| Crystal | System | Functional | Remark | Activation barrier [eV] | Reverse barrier (from the adsorbed products) [eV] | Overall barrier (largest rise from any state to a later one, desorption included) [eV] |
|---|---|---|---|---|---|---|
| otherwise H-passivated Si(110) surface | reaction I* + H* → HI(g) (recombinative desorption) at two bonded surface atoms (Si-I and Ge-H), periodic cell with a 1.25 nm² cross section | HSE06-D3(BJ)//r²SCAN+rVV10 with a CCSD(T) cluster correction | r2SCAN+rVV10 missed its lab check on barriers; the saddle may be that of another motion | 2.67 | 0.03 | 2.84 |